When SrAg2 (Imma) (r2SCAN structure, axes a < b < c) is calculated with HSE06, the ballistic conductance per area (across the (111) plane) is 0.438 ×10¹⁵ S/m².
When CdPPt5 (P4/mmm) (r2SCAN structure) is calculated with HSE06, the ballistic conductance per area (across the (001) plane) is 0.412 ×10¹⁵ S/m², the ballistic conductance per area (across the (100) plane) is 0.451 ×10¹⁵ S/m², the ballistic conductance per area (across the (110) plane) is 0.450 ×10¹⁵ S/m², the ballistic conductance per area (across the (101) plane) is 0.457 ×10¹⁵ S/m² and the ballistic conductance per area (across the (111) plane) is 0.460 ×10¹⁵ S/m².
When La5Pb3P (P63/mcm) (r2SCAN structure) is calculated with LAK (remark: its Fermi surface is small, so slight doping could change this greatly), the ballistic conductance per area (across the (0001) plane) is 0.0307 ×10¹⁵ S/m², the ballistic conductance per area (across the (10-10) plane) is 0.0282 ×10¹⁵ S/m², the ballistic conductance per area (across the (11-20) plane) is 0.0285 ×10¹⁵ S/m² and the ballistic conductance per area (across the (10-11) plane) is 0.0305 ×10¹⁵ S/m².
When CsCl-type AgLi (Pm-3m) is calculated with PBEsol (remark: not checked against measurements), the ballistic conductance per area (across the (001) plane) is 0.798 ×10¹⁵ S/m², the ballistic conductance per area (across the (110) plane) is 0.775 ×10¹⁵ S/m², the ballistic conductance per area (across the (111) plane) is 0.842 ×10¹⁵ S/m² and the ballistic conductance per area (mean over all planes) is 0.804 ×10¹⁵ S/m².
When NiSiY (Pnma) (r2SCAN structure, axes b < a < c) is calculated with r2SCAN with spin–orbit coupling, the ballistic conductance per area (across the (111) plane) is 0.544 ×10¹⁵ S/m².
We ran LAK on Au4Zr (Pnma) (r2SCAN structure, axes b < a < c) and found that its ballistic conductance per area (across the (001) plane) is 0.338 ×10¹⁵ S/m², its ballistic conductance per area (across the (100) plane) is 0.316 ×10¹⁵ S/m², its ballistic conductance per area (across the (010) plane) is 0.406 ×10¹⁵ S/m², its ballistic conductance per area (across the (110) plane) is 0.374 ×10¹⁵ S/m², its ballistic conductance per area (across the (101) plane) is 0.316 ×10¹⁵ S/m² and its ballistic conductance per area (across the (011) plane) is 0.396 ×10¹⁵ S/m².
When Zr2Ni3Si4 (Cmce) (r2SCAN structure, axes a < c < b) is calculated with HSE06, the ballistic conductance per area (across the (111) plane) is 0.414 ×10¹⁵ S/m².
When HfSn (P213) (r2SCAN structure) is calculated with r2SCAN (remark: the lattice has imaginary phonons at 295 K in one or more functionals), the ballistic conductance per area (across the (001) plane) is 0.478 ×10¹⁵ S/m², the ballistic conductance per area (across the (110) plane) is 0.479 ×10¹⁵ S/m² and the ballistic conductance per area (across the (111) plane) is 0.483 ×10¹⁵ S/m².
We ran r2SCAN on Cu2As (P4/nmm) (r2SCAN structure) and found that its ballistic conductance per area (across the (001) plane) is 0.612 ×10¹⁵ S/m², its ballistic conductance per area (across the (100) plane) is 0.776 ×10¹⁵ S/m², its ballistic conductance per area (across the (110) plane) is 0.772 ×10¹⁵ S/m², its ballistic conductance per area (across the (101) plane) is 0.723 ×10¹⁵ S/m² and its ballistic conductance per area (across the (111) plane) is 0.746 ×10¹⁵ S/m².
We ran HSE06 on PdSbTe (P213) (r2SCAN structure) and found that its ballistic conductance per area (across the (001) plane) is 0.385 ×10¹⁵ S/m², its ballistic conductance per area (across the (110) plane) is 0.350 ×10¹⁵ S/m² and its ballistic conductance per area (across the (111) plane) is 0.357 ×10¹⁵ S/m².
When B20 RhSi (P213) (r2SCAN structure) is calculated with r2SCAN with spin–orbit coupling, the ballistic conductance per area (across the (001) plane) is 0.0929 ×10¹⁵ S/m², the ballistic conductance per area (across the (110) plane) is 0.0961 ×10¹⁵ S/m² and the ballistic conductance per area (across the (111) plane) is 0.0978 ×10¹⁵ S/m².
When Hf2Pd (I4/mmm) (r2SCAN structure) is calculated with PBEsol, the ballistic conductance per area (across the (001) plane) is 0.597 ×10¹⁵ S/m², the ballistic conductance per area (across the (100) plane) is 0.622 ×10¹⁵ S/m², the ballistic conductance per area (across the (110) plane) is 0.603 ×10¹⁵ S/m², the ballistic conductance per area (across the (101) plane) is 0.620 ×10¹⁵ S/m² and the ballistic conductance per area (across the (111) plane) is 0.608 ×10¹⁵ S/m².
When AlLi2Pd (F-43m) is calculated with TASK (remark: not checked against measurements), the ballistic conductance per area (across the (001) plane) is 0.933 ×10¹⁵ S/m², the ballistic conductance per area (across the (110) plane) is 0.883 ×10¹⁵ S/m², the ballistic conductance per area (across the (111) plane) is 0.903 ×10¹⁵ S/m² and the ballistic conductance per area (mean over all planes) is 0.905 ×10¹⁵ S/m².
We ran PBEsol on Ag2La (Imma) (r2SCAN structure, axes a < b < c) and found that its ballistic conductance per area (across the (001) plane) is 0.487 ×10¹⁵ S/m², its ballistic conductance per area (across the (100) plane) is 0.526 ×10¹⁵ S/m², its ballistic conductance per area (across the (010) plane) is 0.427 ×10¹⁵ S/m², its ballistic conductance per area (across the (110) plane) is 0.514 ×10¹⁵ S/m², its ballistic conductance per area (across the (101) plane) is 0.523 ×10¹⁵ S/m² and its ballistic conductance per area (across the (011) plane) is 0.476 ×10¹⁵ S/m².
When δ′-NNb (r2SCAN structure) is calculated with r2SCAN with spin–orbit coupling, the ballistic conductance per area (across the (0001) plane) is 0.336 ×10¹⁵ S/m², the ballistic conductance per area (across the (10-10) plane) is 0.266 ×10¹⁵ S/m², the ballistic conductance per area (across the (11-20) plane) is 0.274 ×10¹⁵ S/m² and the ballistic conductance per area (across the (10-11) plane) is 0.290 ×10¹⁵ S/m².
We ran LAK on LuZn12 (I4/mmm) (r2SCAN structure) and found that its ballistic conductance per area (across the (001) plane) is 0.599 ×10¹⁵ S/m², its ballistic conductance per area (across the (100) plane) is 0.382 ×10¹⁵ S/m², its ballistic conductance per area (across the (110) plane) is 0.403 ×10¹⁵ S/m², its ballistic conductance per area (across the (101) plane) is 0.555 ×10¹⁵ S/m² and its ballistic conductance per area (across the (111) plane) is 0.527 ×10¹⁵ S/m².
We ran PBEsol on Ga2H2Sr (P-3m1) (r2SCAN structure) and found that its ballistic conductance per area (across the (0001) plane) is 0.0614 ×10¹⁵ S/m², its ballistic conductance per area (across the (10-10) plane) is 0.0703 ×10¹⁵ S/m², its ballistic conductance per area (across the (11-20) plane) is 0.0696 ×10¹⁵ S/m² and its ballistic conductance per area (across the (10-11) plane) is 0.0663 ×10¹⁵ S/m².
When PdScSi (Pnma) (r2SCAN structure, axes b < a < c) is calculated with HSE06, the ballistic conductance per area (across the (111) plane) is 0.493 ×10¹⁵ S/m².
When A15 Nb3Al (Pm-3n) is calculated with r2SCAN with spin–orbit coupling (remark: not checked against measurements; the lattice has imaginary phonons at 295 K in one or more functionals), the ballistic conductance per area (across the (001) plane) is 0.884 ×10¹⁵ S/m², the ballistic conductance per area (across the (110) plane) is 0.938 ×10¹⁵ S/m², the ballistic conductance per area (across the (111) plane) is 0.950 ×10¹⁵ S/m² and the ballistic conductance per area (mean over all planes) is 0.930 ×10¹⁵ S/m².
We ran HSE06 on SrAu2Ga2 (P4/nmm) (r2SCAN structure) and found that its ballistic conductance per area (across the (001) plane) is 0.325 ×10¹⁵ S/m², its ballistic conductance per area (across the (100) plane) is 0.648 ×10¹⁵ S/m², its ballistic conductance per area (across the (110) plane) is 0.610 ×10¹⁵ S/m², its ballistic conductance per area (across the (101) plane) is 0.624 ×10¹⁵ S/m² and its ballistic conductance per area (across the (111) plane) is 0.598 ×10¹⁵ S/m².
When Lu2Ni3Si5 (Ibam) (r2SCAN structure, axes c < a < b) is calculated with PBEsol, the ballistic conductance per area (across the (111) plane) is 0.334 ×10¹⁵ S/m².
When Li2Pt (P6/mmm) (r2SCAN structure) is calculated with r2SCAN with spin–orbit coupling (remark: the lattice has imaginary phonons at 295 K in one or more functionals), the ballistic conductance per area (across the (0001) plane) is 0.861 ×10¹⁵ S/m², the ballistic conductance per area (across the (10-10) plane) is 0.289 ×10¹⁵ S/m², the ballistic conductance per area (across the (11-20) plane) is 0.282 ×10¹⁵ S/m² and the ballistic conductance per area (across the (10-11) plane) is 0.713 ×10¹⁵ S/m².
We ran r2SCAN with spin–orbit coupling on BaPd2Sb2 (I4/mmm) (r2SCAN structure) (remark: without dispersion, so weakly bound layers or chains may lie too far apart) and found that its ballistic conductance per area (across the (001) plane) is 0.514 ×10¹⁵ S/m², its ballistic conductance per area (across the (100) plane) is 0.439 ×10¹⁵ S/m², its ballistic conductance per area (across the (110) plane) is 0.426 ×10¹⁵ S/m², its ballistic conductance per area (across the (101) plane) is 0.454 ×10¹⁵ S/m² and its ballistic conductance per area (across the (111) plane) is 0.440 ×10¹⁵ S/m².
We ran r2SCAN with spin–orbit coupling on Sc3TlC (Pm-3m) (r2SCAN structure) (remark: its Fermi surface is small, so slight doping could change this greatly) and found that its ballistic conductance per area (across the (001) plane) is 0.0182 ×10¹⁵ S/m², its ballistic conductance per area (across the (110) plane) is 0.0167 ×10¹⁵ S/m² and its ballistic conductance per area (across the (111) plane) is 0.0171 ×10¹⁵ S/m².
We ran HSE06 on CaIn4Ni (Cmcm) (r2SCAN structure, axes a < c < b) and found that its ballistic conductance per area (across the (001) plane) is 0.453 ×10¹⁵ S/m², its ballistic conductance per area (across the (100) plane) is 0.556 ×10¹⁵ S/m², its ballistic conductance per area (across the (010) plane) is 0.383 ×10¹⁵ S/m², its ballistic conductance per area (across the (110) plane) is 0.549 ×10¹⁵ S/m², its ballistic conductance per area (across the (101) plane) is 0.530 ×10¹⁵ S/m² and its ballistic conductance per area (across the (011) plane) is 0.456 ×10¹⁵ S/m².
We ran r2SCAN on C14 Laves phase Au2K (r2SCAN structure) and found that its ballistic conductance per area (across the (0001) plane) is 0.306 ×10¹⁵ S/m², its ballistic conductance per area (across the (10-10) plane) is 0.334 ×10¹⁵ S/m², its ballistic conductance per area (across the (11-20) plane) is 0.350 ×10¹⁵ S/m² and its ballistic conductance per area (across the (10-11) plane) is 0.379 ×10¹⁵ S/m².
We ran PBEsol on GaHf5Sn3 (P63/mcm) (r2SCAN structure) and found that its ballistic conductance per area (across the (0001) plane) is 0.499 ×10¹⁵ S/m², its ballistic conductance per area (across the (10-10) plane) is 0.260 ×10¹⁵ S/m², its ballistic conductance per area (across the (11-20) plane) is 0.263 ×10¹⁵ S/m² and its ballistic conductance per area (across the (10-11) plane) is 0.439 ×10¹⁵ S/m².
We ran HSE06 on CuSe2 (Pnnm) (r2SCAN structure, axes c < a < b) and found that its ballistic conductance per area (across the (111) plane) is 0.564 ×10¹⁵ S/m².
We ran LAK on AlLa (Cmcm) (r2SCAN structure, axes c < b < a) and found that its ballistic conductance per area (across the (111) plane) is 0.216 ×10¹⁵ S/m².
When CuSn3Zr5 (P63/mcm) (r2SCAN structure) is calculated with r2SCAN with spin–orbit coupling, the ballistic conductance per area (across the (0001) plane) is 0.528 ×10¹⁵ S/m², the ballistic conductance per area (across the (10-10) plane) is 0.238 ×10¹⁵ S/m², the ballistic conductance per area (across the (11-20) plane) is 0.238 ×10¹⁵ S/m² and the ballistic conductance per area (across the (10-11) plane) is 0.451 ×10¹⁵ S/m².
When D022 Al3V (I4/mmm) (D022 structure) is calculated with r2SCAN (remark: not checked against measurements), the ballistic conductance per area (across the (001) plane) is 0.0993 ×10¹⁵ S/m², the ballistic conductance per area (across the (100) plane) is 0.0719 ×10¹⁵ S/m², the ballistic conductance per area (across the (110) plane) is 0.0688 ×10¹⁵ S/m², the ballistic conductance per area (across the (101) plane) is 0.0797 ×10¹⁵ S/m², the ballistic conductance per area (across the (111) plane) is 0.0746 ×10¹⁵ S/m² and the ballistic conductance per area (mean over all planes) is 0.0831 ×10¹⁵ S/m².
We ran r2SCAN on IrSn2 (Fm-3m) (r2SCAN structure) and found that its ballistic conductance per area (across the (001) plane) is 0.626 ×10¹⁵ S/m², its ballistic conductance per area (across the (110) plane) is 0.617 ×10¹⁵ S/m² and its ballistic conductance per area (across the (111) plane) is 0.637 ×10¹⁵ S/m².